Computed values

[HISS] alpha-OsP4 (0 1 0) surface, 18.7 Å slab: calculated band gap = 1.27 eV [experiment: bulk OsP4 (r, CdP4 type, P21/c): band gap 0.4 eV (powder, 300 to 500 K, thermal gap, twice the resistivity activation energy, resistivity vs temperature)]
[HSE] Bi2Sb2Ga2Te9, sheet: ionization potential = 5.36 eV
[GGA-PBEsol] Y2GaTe in R-3m, #166: calculated band gap = 0.00 eV
[r²SCAN] Ni4CuIn in F-43m, #216 (remark: not the ground state; doubtful): lattice constant a = 6.664 Å